r2SCAN run on cubic zirconium carbide, Cd_Zr defect, 12.5% Cd finished: density of states within about 0.4 eV of the Fermi level = 0.286 states/eV per atom
HSE06 run on MgLa3Al (Cmcm), (001) slab, 8.2 Å film (remark: doubtful: it includes the strain energy of another functional's geometry) finished: surface energy = 0.78 J/m²
HSE06 run on CaMgS2 (Cmcm), (001) slab, 8.2 Å film finished: mean distance to the nearest neighbour = 2.540 Å, distance between the film's outermost nuclei = 5.700 Å, shortest distance between two atoms = 2.424 Å
LDA run on V4Pt5Au (P4/mmm) finished: calculated band gap = 0.00 eV